CaPtP [P63/mmc] by DFT-PBEsol → frequency of the lowest Γ-point optical mode (negative values denote imaginary frequencies) 58.35 cm^-1